AlAg2BaSe4(0 1 0) slab (I222, orthorhombic), 10.7 Å thick by r²SCAN+SOC => average DOS within approximately ±0.2 eV of the Fermi level 0.420 states/eV per atom
CuSr2Si(11-20) slab (R3m, rhombohedral), 4.2 Å thick by PBEsol => average DOS within approximately ±0.2 eV of the Fermi level 0.705 states/eV per atom
ordered Mg0.8Zn0.2Ag, thin (110)-oriented layer, around 9 angstroms thick, outermost magnesium swapped out for aluminum by optB88-vdW => average DOS within approximately ±0.2 eV of the Fermi level 0.336 states/eV per atom
Al3CuNiCo(1 1 0) slab (P4mm, tetragonal), 8.1 Å thick by PBEsol => average DOS within approximately ±0.2 eV of the Fermi level 0.457 states/eV per atom, DOS spin polarization near E_F -8.75 %, largest on-site spin moment 0.254 μB
MnCoSe2 (P-4m2), sheet, 2 layers by MVS => average DOS within approximately ±0.2 eV of the Fermi level 0.718 states/eV per atom, DOS spin polarization near E_F -17.29 %, largest on-site spin moment 3.863 μB
PdEuGe3(1 0 0) slab (I4mm, tetragonal), 4.4 Å thick by HSE06 => average DOS within approximately ±0.2 eV of the Fermi level 0.291 states/eV per atom, DOS spin polarization near E_F 26.52 %, largest on-site spin moment 6.989 μB
Rh4Cu (I4/m), (110) surface, 8.4 Å film by HISS => average DOS within approximately ±0.2 eV of the Fermi level 0.736 states/eV per atom
NbCaB4(11-20) slab (P6/mmm, hexagonal), 6.2 Å thick by PBEsol => average DOS within approximately ±0.2 eV of the Fermi level 0.556 states/eV per atom
Ag2In (I41/amd), (001) surface, 12.6 Å film by HSE06 => average DOS within approximately ±0.2 eV of the Fermi level 0.304 states/eV per atom
NbTa3C (C2/m, monoclinic) by HSE06 => average DOS within approximately ±0.2 eV of the Fermi level 0.527 states/eV per atom
Ir2Si(1 0 0) slab (Pnma, orthorhombic), 10.5 Å thick by HSEsol => average DOS within approximately ±0.2 eV of the Fermi level 0.406 states/eV per atom
V3Ag2S6Te(10-10) slab (P-62m, hexagonal), 14.1 Å thick by LDA => average DOS within approximately ±0.2 eV of the Fermi level 0.316 states/eV per atom
Zr3Ti3Ge2Si (P-62m), (10-10) surface, 12.1 Å film by HISS => average DOS within approximately ±0.2 eV of the Fermi level 0.479 states/eV per atom
CoCr2Te4 (C2/m) by r2SCAN => average DOS within approximately ±0.2 eV of the Fermi level 0.319 states/eV per atom, DOS spin polarization near E_F 23.49 %, largest on-site spin moment 3.339 μB
CuAu2Y3Mg3(10-10) slab (P-62m, hexagonal), 6.5 Å thick by r²SCAN+SOC => average DOS within approximately ±0.2 eV of the Fermi level 0.795 states/eV per atom
RhPd (P-3m1), (10-11) surface, 9.1 Å film by r²SCAN+SOC => average DOS within approximately ±0.2 eV of the Fermi level 1.746 states/eV per atom
Sc2O(0 0 1) slab (I4_1/amd, tetragonal), 12.0 Å thick by HSE06 => average DOS within approximately ±0.2 eV of the Fermi level 0.421 states/eV per atom
Mn3Ge(10-11) slab (P6_3/mmc, hexagonal), 6.0 Å thick by HSE06 => average DOS within approximately ±0.2 eV of the Fermi level 0.385 states/eV per atom, DOS spin polarization near E_F -22.04 %, largest on-site spin moment 3.930 μB
ordered PtGe0.5Si0.5(1 0 0) slab (Pmma, orthorhombic), 9.8 Å thick by r²SCAN+rVV10 => average DOS within approximately ±0.2 eV of the Fermi level 0.166 states/eV per atom
ZnHfMg(1 0 0) slab (P4/nmm, tetragonal), 4.8 Å thick by BEEF-vdW => average DOS within approximately ±0.2 eV of the Fermi level 0.390 states/eV per atom
Zn4La (Cmcm, orthorhombic) by r2SCAN => average DOS within approximately ±0.2 eV of the Fermi level 0.528 states/eV per atom
Ga3CuIr4 (I4/mmm, tetragonal) by PBEsol => average DOS within approximately ±0.2 eV of the Fermi level 0.318 states/eV per atom, polycrystalline shear modulus in the Voigt-Reuss-Hill approximation 99.86 GPa, VRH Young's modulus 264.8 GPa, elastic stiffness constant C11 402.2 GPa, elastic stiffness constant C12 156.1 GPa, elastic stiffness constant C13 201.8 GPa
PtV7(1 0 0) slab (I4/mmm, tetragonal), 6.3 Å thick by TASK => average DOS within approximately ±0.2 eV of the Fermi level 1.186 states/eV per atom
RhLaPF(1 0 0) slab (P4/nmm, tetragonal), 9.7 Å thick by r²SCAN+SOC => average DOS within approximately ±0.2 eV of the Fermi level 0.276 states/eV per atom
Ra2Sn (Fm-3m), (111) surface, 19.6 Å film by LDA+SOC => average DOS within approximately ±0.2 eV of the Fermi level 0.517 states/eV per atom
SnInPd4Ca2 (P-3m1, trigonal) by r2SCAN => average DOS within approximately ±0.2 eV of the Fermi level 0.449 states/eV per atom
La5PtZn4 (P4/mmm) by PBEsol => average DOS within approximately ±0.2 eV of the Fermi level 0.961 states/eV per atom, polycrystalline shear modulus in the Voigt-Reuss-Hill approximation 21.51 GPa, VRH Young's modulus 57.48 GPa, elastic stiffness constant C11 83.62 GPa, elastic stiffness constant C12 49.15 GPa, elastic stiffness constant C13 46.35 GPa
NiZrHf2(1 0 0) slab (Pnma, orthorhombic), 8.8 Å thick by BEEF-vdW => average DOS within approximately ±0.2 eV of the Fermi level 1.096 states/eV per atom
NiIr4(1 0 0) slab (I4/m, tetragonal), 14.9 Å thick by vdW-DF-cx => average DOS within approximately ±0.2 eV of the Fermi level 1.314 states/eV per atom
PdNb(1 0 0) slab (C2/m, monoclinic), 18.1 Å thick by WC => average DOS within approximately ±0.2 eV of the Fermi level 0.872 states/eV per atom
Ga3PdSc4(1 1 0) slab (P4/mmm, tetragonal), 4.7 Å thick by PBEsol => average DOS within approximately ±0.2 eV of the Fermi level 1.136 states/eV per atom
Hf3Sc2N4(10-10) slab (P-3m1, trigonal), 11.0 Å thick by SG4 => average DOS within approximately ±0.2 eV of the Fermi level 0.501 states/eV per atom